{"compound": "chlorinated monoclinic HfO2(-111) with 2.3 terminal Cl per nm² and 6.9 bridging Cl per nm²", "system": "recoil ejection of Cl from the surface, 1.31 nm² cell at 0 K, topmost Cl with 1 Cl-Hf bond to the surface, kick at 50° from the outward normal and a random open azimuth", "method": "r2SCAN molecular dynamics", "remark": "not checked against measurements", "estimated outward kinetic energy of the ejected Cl atom after a recoil of 9.236 eV [eV]": 0.11, "estimated outward kinetic energy of the ejected Cl atom after a recoil of 10.52 eV [eV]": 0.57, "estimated outward kinetic energy of the ejected Cl atom after a recoil of 11.96 eV [eV]": 1.12}
{"compound": "Cl-modified NiAl(110) (8.7 Cl nm⁻² added to the bare surface)", "system": "recoil ejection of Cl from the surface, kick along the outward normal to the Cl atom, which has 1 Cl-Ni and 2 Cl-Al bonds to the surface and is outermost, 0.92 nm² cell at 0 K", "method": "r2SCAN molecular dynamics", "remark": "not checked against measurements", "estimated outward kinetic energy of the ejected Cl atom after a recoil of 4.08 eV [eV]": 0.33, "estimated outward kinetic energy of the ejected Cl atom after a recoil of 5.325 eV [eV]": 1.50}